Computed values

crystal; system; method; remark; diffusion activation energy of the defect (charge state +2, 100–400 °C) [eV]; log10 of the diffusion pre-exponential factor D0 in cm²/s, charge state +2, 100 to 400 °C
an O vacancy in amorphous In-Ga-Zn oxide (In:Ga:Zn = 2:3:1); 174-atom sample no. 8; DD-PBE0 + transition-state theory with r2SCAN prefactors; "a learned potential made the glass; not checked against measurements; corrected for the glass's own relaxation"; 1.09; -2.0
an O vacancy in amorphous In-Ga oxide (In:Ga = 2:1); 180-atom sample no. 5; HSE06 (relaxed in HSE06) + transition-state theory with r2SCAN prefactors; "a learned potential made the glass; not checked against measurements; corrected for the glass's own relaxation"; 1.05; -2.2